First-principles data

Cl located at the Σ7 (0001) twist grain boundary of hcp Ru, most stable site, solute coverage of 1 atom per 1.33 nm² by r²SCAN => shortest Cl-Ru distance from the solute 2.39 Å, Bader charge of the Cl solute -0.53 e, Voronoi volume of the Cl solute 14.6 Å³
Cl substituting for Al at the Σ3 (111)[1-10] symmetric tilt grain boundary in CsCl-type RuAl, most stable site, one solute atom per 0.62 nm² by r²SCAN => shortest Cl-Ru distance from the solute 2.34 Å, shortest Cl-Al distance from the solute 3.06 Å, Bader charge of the Cl solute -0.54 e, Hirshfeld magnetic moment of the Cl solute 0.00 μB, Voronoi volume of the Cl solute 14.1 Å³